{"compound": "ordered Rb0.5Na2.5As", "space_group": "P-3m1, trigonal", "method": "hybrid DFT (HSE06)", "calculated electronic band gap [eV]": 0.31}
{"compound": "Ga1 Ge1 I5", "space_group": "P-1, triclinic", "method": "r2SCAN+D4", "net magnetic moment μ [μB per atom]": 0.00}